Formula; Symmetry; Case; Functional; Remark; Result
In2 Te1(001) slab; No. 12; thickness t = 12.4 Å; PBEsol; doubtful; vacuum work function 4.32 eV
Co1 Sc3 Zn2(110) slab; No. 123; thickness t = 6.8 Å; HSE06; doubtful; vacuum work function 3.80 eV
skutterudite BaPt4Ge12; -; -; HISS; -; DOS within ~0.4 eV of EF 0.418 states/eV per atom
O4 Si1 Zr1; No. 141; Li incorporated on the Si sublattice, 1 of 6 replaced; PBEsol+SOC; -; "net spin magnetisation per cell 2.999 Bohr magnetons; maximum atom-resolved spin moment 0.471 Bohr magnetons; max. abs. orbital moment on a single atom 0.005 Bohr magnetons"
Co1 Ti2 Zn1(110) slab; No. 123; thickness t = 4.2 Å; SOGGA; -; DOS within ~0.2 eV of EF 1.433 states/eV per atom
Ag1 Ga1 V1; No. 129; -; PBEsol; -; DOS within ~0.4 eV of EF 0.479 states/eV per atom
Au1 In4 Ni1(101) slab; No. 123; thickness t = 14.6 Å; r²SCAN+rVV10; -; surface formation energy 1.03 J m-2
N4 Ta3 W1; No. 5; -; PBEsol; -; volume 10.5 Å³ per atom
C1 Hf3 N5 Zr3; No. 156; -; LDA; -; DOS within ~0.4 eV of EF 0.282 states/eV per atom
α-USi2(100) slab; -; thickness t = 7.7 Å; BEEF-vdW; -; surface formation energy 1.84 J m-2
Sr6RhSb2; -; (10-10) film, about 8 Å thick (on the ordered crystal's own axes), with Ca for the outermost Sr; r2SCAN; -; DOS within ~0.2 eV of EF 0.558 states/eV per atom
Ir1 Ni5; No. 38; neutral Ir monovacancy, 36-atom host supercell; MS-B86bl; -; "DOS within ~0.4 eV of EF 1.253 states/eV per atom; spin polarization near the Fermi level -50.02 %; net spin magnetisation per cell 23.8 Bohr magnetons; maximum atom-resolved spin moment 0.888 Bohr magnetons"